First-principles data

| Crystal | Symmetry | System | Theory | Result |
|---|---|---|---|---|
| tetragonal CaLa5 | P4/mmm | substitutional Hf impurity at the Ca site (Hf_Ca), sublattice concentration 1/4 | HSE12s | density of states within about 0.4 eV of the Fermi level 1.302 states/eV per atom |
| ZrCoNiSn | F-43m | Ir substituting for Co, 1 in 8 | optB88-vdW | density of states within about 0.4 eV of the Fermi level 0.895 states/eV per atom |
| rhombohedral HfRe3S4Te4 | R3m | - | r²SCAN | density of states within about 0.4 eV of the Fermi level 0.429 states/eV per atom |
| tetragonal MgPd2Cu | P4/mmm | neutral Pd-on-Mg antisite (Pd_Mg), simulation box of 32 atoms | HSE | density of states within about 0.4 eV of the Fermi level 0.182 states/eV per atom |
| Ti2Mo5CrN8 | P3m1 | - | LDA | density of states within about 0.4 eV of the Fermi level 0.542 states/eV per atom; spin polarisation near the Fermi level 0.94 %; largest spin moment on one atom 0.081 μB |
| rhombohedral BaIr2RhGa4 | R-3m | substitutional Co impurity at the Ir site (Co_Ir), sublattice concentration 1/8 | vdW-DF-C09 | density of states within about 0.4 eV of the Fermi level 0.458 states/eV per atom |
| trigonal Ta2WVS8 | P3m1 | - | GGA-PBEsol | density of states within about 0.4 eV of the Fermi level 0.439 states/eV per atom; spin polarisation near the Fermi level -10.62 %; largest spin moment on one atom 1.122 μB |
| tetragonal CuHf2Bi3 | P-4m2 | substitutional Pd impurity at the Cu site (Pd_Cu), sublattice concentration 1/4 | HSE03 | density of states within about 0.4 eV of the Fermi level 0.454 states/eV per atom |
| Ba4SrGaAl5 | P-6m2 | - | GGA-PBEsol | density of states within about 0.4 eV of the Fermi level 0.696 states/eV per atom |
| monoclinic Pd3NiSi4 | Pm | neutral Si-on-Pd antisite (Si_Pd) (site 3 of 3), simulation box of 32 atoms | r2SCAN+SOC | density of states within about 0.4 eV of the Fermi level 0.288 states/eV per atom |
| tetragonal Mo2NiAl5 | P4/mmm | - | r²SCAN | density of states within about 0.4 eV of the Fermi level 0.634 states/eV per atom |
| NbPd12Al3 | P4/mmm | Zn substituting for Pd (site 2 of 5), 8.33% Zn | GGA-PBEsol | density of states within about 0.4 eV of the Fermi level 0.231 states/eV per atom |
| monoclinic Sc3AsTe | P2_1/m | substitutional La impurity at the Sc site (La_Sc) (12-fold site), sublattice concentration 1/18 | r2SCAN+SOC | density of states within about 0.4 eV of the Fermi level 0.763 states/eV per atom |
| tetragonal La5Zn3 | P4/mmm | substitutional Ga impurity at the Zn site (Ga_Zn) (site 1 of 2), sublattice concentration 1/12 | GGA-PBEsol | density of states within about 0.4 eV of the Fermi level 1.035 states/eV per atom |
| cubic LaAu4Sb | F-43m | neutral B interstitial (B_i), simulation box of 24 atoms | HSE | density of states within about 0.4 eV of the Fermi level 0.288 states/eV per atom |
| orthorhombic La2Pd4AgSb3 | C222 | substitutional Bi impurity at the Sb site (Bi_Sb) (5-fold site), sublattice concentration 1/9 | optB88-vdW | density of states within about 0.4 eV of the Fermi level 0.439 states/eV per atom |
| TiTaGe | I4/mmm | Zr substituting for Ta, 1 in 10 | GGA-PBEsol | density of states within about 0.4 eV of the Fermi level 0.645 states/eV per atom |
| cubic Ag3AsSe4 | P-43m | substitutional Ge impurity at the As site (Ge_As), sublattice concentration 1/4 | r²SCAN | density of states within about 0.4 eV of the Fermi level 0.432 states/eV per atom |
| epsilon-FeSi-type NiSi | - | substitutional Ag impurity at the Si site (Ag_Si), sublattice concentration 1/16 | GGA-PBEsol | density of states within about 0.4 eV of the Fermi level 0.331 states/eV per atom |
| orthorhombic CaNiGa4 | Pmma | - | GGA-PBEsol | density of states within about 0.4 eV of the Fermi level 0.318 states/eV per atom |
| orthorhombic ordered Hf0.5Zr0.5Ge | Pmc2_1 | substitutional Ga impurity at the Ge site (Ga_Ge) (next to 2 Ge, 4 Hf and 3 Zr), sublattice concentration 1/16 | HSE | density of states within about 0.4 eV of the Fermi level 0.254 states/eV per atom |
| monoclinic AuSb3Se3 | P2_1/m | substitutional Si impurity at the Sb site (Si_Sb) (next to 2 Au and 3 Se), sublattice concentration 1/12 | GGA-PBEsol | density of states within about 0.4 eV of the Fermi level 0.345 states/eV per atom |
| InGa2V3C3Ge3 | - | 2D sheet | r²SCAN | density of states within about 0.4 eV of the Fermi level 0.502 states/eV per atom |
| orthorhombic Cu2GeS3 | Imm2 | substitutional Rh impurity at the Ge site (Rh_Ge), sublattice concentration 1/5 | GGA-PBEsol | density of states within about 0.4 eV of the Fermi level 0.247 states/eV per atom |